When diffusion of interstitial B in titanium aluminum carbide Ti2AlC in #194 (easiest diffusion direction, lying in (001)) is calculated with PBEsol + harmonic transition-state theory on rescaled r2SCAN geometries and vibrations (remark: not checked against measurements), the log10 diffusivity (m²/s, T = 100 °C) is -20.3, the log10 diffusivity (m²/s, T = 400 °C) is -14.0, the log10 diffusivity (m²/s, T = 800 °C) is -11.1, the effective activation energy of diffusivity, −kB d(ln D)/d(1/T), at 400 °C is 1.05 eV and the log₁₀[D₀/(m² s⁻¹)] at 400 °C is -6.1.